According to r²SCAN, an ordered alloy with Al on 1 of 8 In sites in InP in F-43m (neutral In7AlP8 cell of symmetry F-43m, in tension along [111], other stresses relaxed) (remark: not checked against measurements; earlier instabilities weren't tested) has a tensile σ_ideal (first true-stress peak) of 13.0 GPa, an ε_eng at peak tensile stress of 16.3 % and a change in ideal tensile strength relative to the pure host of 3.2 %.

At the r²SCAN level, an O atom (of a hydroxyl; neighbours Ga at 1.98 Å (which has 5 O), Zn at 2.08 Å (5 O), Zn at 2.25 Å (5 O); H at 0.983 Å; 0.98 Å from the defect) at interstitial H (charge +1; as a hydroxyl; nearest metals Zn at 2.5 Å, Ga at 2.5 Å, Zn at 2.5 Å, Zn at 2.6 Å and Ga at 2.8 Å) in amorphous gallium-zinc oxide (1:1 Ga:Zn) (remark: not checked against measurements; a learned potential made the glass; includes a lasting rearrangement of the glass; without the cell's charged background, about 0.2 eV higher per unit of positive charge; with the core hole its sign may differ) shows a ΔE_B(O 1s, initial state) with respect to the pristine-film O average of 0.97 eV and an initial-state O 1s core-level binding energy shift relative to the same atom in the defect-free structure of 1.16 eV.

According to ωB97M-V without VV10//ωB97X-D3(BJ), gaseous Pt(OH)(hfac) (name: (hexafluoroacetylacetonato)(hydroxo)platinum) (remark: not checked against measurements) has a mean electronic polarisability at zero frequency of 17.3 Å³.

According to RPBE//r²SCAN+rVV10, the etch step (*N)3SiF + H(g) → (*N)2SiHF + *N• (H• breaking the Si-N back bond, from the Si side) on amorphous Si3N4 with F and NH surface densities of 4.3 and 4.3 nm⁻², respectively (at a site with one Si that starts bonded to F at 1.58, N at 1.73, N at 1.77 and N at 1.80 Å, whose 1.80 Å bond breaks, 1.16 nm² cell) (remark: not checked against measurements; its edge-sharing tetrahedra may be unusually reactive; one patch of a glass that a learned potential made; one site of one small amorphous model; the surface is metastable, as it has a lower form) has an energy of reaction (infinitely separated reactants to product) of -0.63 eV.